DFT results

| Crystal | Symmetry | Functional | Remark | Result | experiment |
|---|---|---|---|---|---|
| antimony | P4/mmm | HSE03 | - | computed electronic band gap 0.00 eV | Sb (amorphous): band gap = 0.1 eV |
| YMnCuSb2 | I-4m2 | PBEsol | not the ground state | formation energy -0.28 eV/atom | - |
| Ta2TiSi2C5 | P3m1 | r2SCAN+rVV10 | - | computed electronic band gap 0.00 eV | - |
| Co5PdCu2 | R3m | PBEsol | - | total magnetic moment per atom 1.05 Bohr magnetons per atom | - |